At the rev-vdW-DF2 level, Y single atom on pristine 1H-phase NbS2 monolayer, free-standing (where the atom settles on the sheet) (remark: the same calculation in r2SCAN+rVV10 missed its lab check) shows an atom-to-midplane distance of the sheet of 2.92 Å. At the r²SCAN+rVV10 level, K single atom on pristine 1H-phase WS2 monolayer, free-standing (saddle-point geometry for through-sheet diffusion) shows an atom-to-midplane distance of the sheet of 0.00 Å, a QB(K) of 0.57 e, a Hirshfeld-partitioned spin magnetization on K of 0.05 μ_B, a net magnetic moment (spin) of 1 μ_B, a nearest-neighbor K–W distance of 2.26 Å and a nearest-neighbor K–S distance of 2.54 Å. According to r²SCAN+rVV10, a single Au adatom on suspended graphene with a tetravacancy made by removing one C atom and its three neighbours, each of its 6 edge atoms terminated by one H (where the atom settles on the sheet) (remark: this method missed its lab check) has an atom-to-midplane distance of the sheet of 2.39 Å. At the r²SCAN+rVV10 level, a single Ru adatom on free-standing monolayer h-BN with a six-atom ring vacancy (where the atom settles on the sheet) (remark: this method missed its lab check) shows an atom-to-midplane distance of the sheet of 0.00 Å.